Computed values

With MACE-MPA-0 (machine-learned potential), we obtain for rhombohedral ordered PbS0.6Se0.4 (space group #166) a volume of 28.4 Å³/atom.
Calculations on monoclinic lithium manganese oxide (LiMnO2) (space group #13) with DFT-PBE (remark: doubtful: the differences between the cells may be largely numerical noise or rounding) yield an electron effective mass of 1.65 m_e.
Calculations on SnAl2 (space group P6222) with DFT-r2SCAN yield a volume of 20.0 Å³/atom.
With PBE+D3(BJ), we obtain for hexagonal NbReS2Te2 (space group #187) (at 3 GPa) a volume of 19.9 Å³/atom.